DFT results

According to LDA, LaZn in Pm-3m has an elastic stiffness coefficient c44 of 41.48 GPa, a νH of 0.299, a longitudinal sound velocity vl (polycrystalline) of 3.690 km/s, a S-wave velocity of the polycrystalline material of 1.974 km/s and a ΘD (elastic) of 227.2 K.

According to SevenNet-0 (machine-learned potential), Li2PbTa2O7 in I4/mmm has an elastic stiffness coefficient c44 of 69.33 GPa, a νH of 0.240, a longitudinal sound velocity vl (polycrystalline) of 5.063 km/s, a S-wave velocity of the polycrystalline material of 2.960 km/s and a ΘD (elastic) of 423.1 K.

At the SevenNet-l3i5 (machine-learned potential) level, HfTiTaN3 in P3m1 shows an elastic stiffness coefficient c44 of 114.0 GPa, a νH of 0.358, a longitudinal sound velocity vl (polycrystalline) of 5.766 km/s, a S-wave velocity of the polycrystalline material of 2.709 km/s and a ΘD (elastic) of 411.4 K.

At the PET-OMat-S (machine-learned potential) level, Li2CrTe2 in P-4m2 shows an elastic stiffness coefficient c44 of 4.30 GPa, a νH of 0.363, a longitudinal sound velocity vl (polycrystalline) of 2.782 km/s, a S-wave velocity of the polycrystalline material of 1.291 km/s and a ΘD (elastic) of 145.0 K.

According to PET-MAD-S 1.6 (machine-learned potential), Cd6SSe5 in P3m1 has an elastic stiffness coefficient c44 of 13.75 GPa, a νH of 0.354, a longitudinal sound velocity vl (polycrystalline) of 3.647 km/s, a S-wave velocity of the polycrystalline material of 1.734 km/s and a ΘD (elastic) of 190.7 K.

According to PET-OMat-S (machine-learned potential), RhCo6Ni5 in P3m1 has an elastic stiffness coefficient c44 of 73.07 GPa.

At the PET-OMat-S (machine-learned potential) level, MgCd3Hg3Te7 in R3m shows an elastic stiffness coefficient c44 of 11.49 GPa.

According to PET-OMat-S (machine-learned potential), ordered MnS0.5Te0.5 in R-3m has an elastic stiffness coefficient c44 of 38.77 GPa, a νH of 0.228, a longitudinal sound velocity vl (polycrystalline) of 4.045 km/s, a S-wave velocity of the polycrystalline material of 2.401 km/s and a ΘD (elastic) of 296.2 K.

According to MACE-MPA-0 (machine-learned potential), FeNiO2 in P4/mmm has an elastic stiffness coefficient c44 of 80.35 GPa, a νH of 0.342, a longitudinal sound velocity vl (polycrystalline) of 6.993 km/s, a S-wave velocity of the polycrystalline material of 3.425 km/s and a ΘD (elastic) of 527.3 K.

At the SevenNet-0 (machine-learned potential) level, Mn3CoCu2Al6 in P4/mmm shows an elastic stiffness coefficient c44 of 89.56 GPa.

At the PET-OMAD-S (machine-learned potential) level, InAu2Sb3 in P3m1 shows an elastic stiffness coefficient c44 of 2.54 GPa.

According to PET-OMat-S (machine-learned potential), BAlSb2 in R3m has an elastic stiffness coefficient c44 of 35.39 GPa, a νH of 0.252, a Vickers hardness predicted by an empirical model of 5.539 GPa, a longitudinal sound velocity vl (polycrystalline) of 4.782 km/s, a S-wave velocity of the polycrystalline material of 2.755 km/s and a ΘD (elastic) of 315.0 K.